DFT results

We ran DFT-HSE06 on C12H22CdN4O14 (space group P-1, #2) and found that its calculated E_g (direct) is 4.37 eV and its calculated E_g (with SOC) is 4.36 eV.
When CaPtAl2Si (space group I4mm, #107) is calculated with DFT-r2SCAN, the second-order elastic constant C11 is 159 GPa, the second-order elastic constant C12 is 51.3 GPa, the second-order elastic constant C13 is 76.4 GPa, the second-order elastic constant C33 is 188 GPa, the second-order elastic constant C44 is 56.5 GPa and the second-order elastic constant C66 is 60.0 GPa.
When In2CrF5 (space group C2/m, #12) is calculated with r2SCAN+U+rVV10, the largest sphere-integrated spin magnetic moment is 2.40 μ_B.
We ran r2SCAN+rVV10 shifted to the HSE06 gap on C6H12N6O10Zn (space group P-1, #2) and found that its refractive index n (λ → ∞) is 1.71, its ion-clamped dielectric constant is 2.94, its real refractive index (589 nm) is 1.75, its Δn(λ → ∞) is 0.317, its Δn at 589 nm is 0.349 and its constringence is 28.
When YbPd2As2 (space group I4/mmm, #139) is calculated with DFT-r2SCAN, the imaginary part of the interband dielectric function at 3 eV is 10 and the imaginary part of the interband dielectric function at 5 eV is 6.5.
When Mg5Pd4Pt (space group P4/mmm, #123) is calculated with DFT-r2SCAN, the average Bader volume of Mg is 5.4 Å^3, the average Bader volume of Pd is 25.6 Å^3 and the average Bader volume of Pt is 27.0 Å^3.
When YNiC (space group P42/mmc) is calculated with DFT-r2SCAN, the imaginary part of the interband dielectric function at 0.5 eV is 9.2, the imaginary part of the interband dielectric function at 0.75 eV is 23, the imaginary part of the interband dielectric function at 1 eV is 17, the imaginary part of the interband dielectric function at 1.25 eV is 16, the imaginary part of the interband dielectric function at 1.5 eV is 17 and the imaginary part of the interband dielectric function at 2 eV is 12.
When Hf5NbRh4 (space group P4/mmm, #123) is calculated with DFT-r2SCAN, the niobium electric field gradient (V_zz) is 11.0 ×10²¹ V/m², the asymmetry parameter of the electric field gradient at Nb is 0.00, the absolute value of the nuclear quadrupole coupling constant of niobium is 85.4 MHz and the Nb NQR frequency ν_NQR (highest line) is 14.2 MHz.
When NaBaAlS3 (space group Pnma, #62) is calculated with DFT-r2SCAN, the nearest-neighbour bond length d(Al–S) is 2.20 Å, the nearest-neighbour bond length d(Na–S) is 2.75 Å and the nearest-neighbour bond length d(Ba–S) is 3.18 Å.
When Sc2BC2 (space group I4/mmm) is calculated with DFT-r2SCAN, the Fermi-level density of states is 0.35 per eV per atom.
When La4GaGe3 (space group Pmm2, #25) is calculated with DFT-r2SCAN, the per-atom electron population of the occupied La(5d) states is 2.1, the E_F-referenced center of mass of the occupied La 5d partial DOS is -1.76 eV, the per-atom electron population of the occupied La(4f) states is 0.1, the E_F-referenced center of mass of the occupied La 4f partial DOS is -1.48 eV, the per-atom electron population of the occupied Ga(4s) states is 1.1 and the E_F-referenced center of mass of the occupied Ga 4s partial DOS is -5.95 eV.
When YSc2NiCu2Al3 (space group Amm2, #38) is calculated with DFT-r2SCAN, the absolute value of the nuclear quadrupole coupling constant of copper is 12.3 MHz and the Cu NQR frequency ν_NQR (highest line) is 6.15 MHz.
We ran DFT-r2SCAN on Fe2IrGa (space group F-43m, #216) and found that its real part of the dielectric constant at a wavelength of 633 nm is -6.7 and its imaginary permittivity ε″ at 633 nm is 29.
When Na2TcI8 (space group C2/m, #12) is calculated with r2SCAN+rVV10, the formation enthalpy is -0.6 eV per atom.
We ran DFT-r2SCAN on NpAu2Si2 (space group I4/mmm, #139) and found that its magnetic moment is 0.0 μ_B/atom.
We ran r2SCAN + spin-orbit coupling on RbGeB3O7 (space group Pna2_1, #33) and found that its r2SCAN gap with SOC is 5.49 eV.